Simulation summary

crystal; space group; theory; result
Rb3La3NpO8; R-3m; r²SCAN; net magnetization 0.11 T
BaMg30CoO32; P4/mmm; r²SCAN+U; net magnetization 0.056 T
Gd5Ge3O; P63/mcm; r²SCAN; "net magnetization 2.10 T; Fermi-level spin polarization 90 %"
Sr5Zn2Ga5; C2/m; r²SCAN; "net magnetization 0.044 T; Fermi-level spin polarization -7 %"
Sr2NiPaO6; C2/m; r²SCAN+U; net magnetization 0.086 T
K2(PF6)F2; C2/m; r²SCAN; net magnetization 0.066 T
K3Y2UTe6; C2/m; r²SCAN+rVV10; net magnetization 0.082 T
CoNi4Ir2; C2/m; r²SCAN; "net magnetization 0.90 T; Fermi-level spin polarization -41 %"
CrPaSe4; C2/c; r²SCAN; net magnetization 0.25 T
MoNi4Ru; Cmcm; r²SCAN; "net magnetization 0.085 T; Fermi-level spin polarization 23 %"
CoRh2GeO6; R3; r²SCAN+U; net magnetization 0.34 T
Na2CeTiS4; P2/m; r²SCAN; "net magnetization 0.13 T; Fermi-level spin polarization 100 %"